First-principles data

ZrGe2 (space group P6/mmm); r2SCAN; density: 6.891 g/cm³; mean distance to the nearest neighbour: 2.682 Å; lattice constant a: 4.324 Å; lattice constant c: 3.520 Å; shortest distance from Zr to another atom: 3.054 Å
Sr₂LuInTe₄ (space group Imma, no. 74), C2/m ordered phase, 46% dissimilar pairs; PET-OMat-S (machine-learned potential); volume: 35 Å³ per atom